Calculated properties

compound; system; method; remark; C_Q(¹¹⁵In) [MHz]
amorphous InGaZnO4 of low density (4.75 g/cm³); "In atom (bonded to 6 O; 2.03 Å from the defect) at an O vacancy (charge +2; the missing O was bonded to 3 In and 1 Ga; nearest metals In at 2.0 Å, Ga at 2.2 Å, In at 2.4 Å, In at 2.8 Å and Zn at 3.5 Å)"; LAK on r²SCAN geometries; "such values missed their lab check, which had only other elements; a learned potential made the glass"; 317